* K2TlTe6 (I4/mmm, #139): r2SCAN+rVV10 volume per atom 37 Å³ per atom
* KCeIO6 (P312, #149): r2SCAN+rVV10 volume per atom 17 Å³ per atom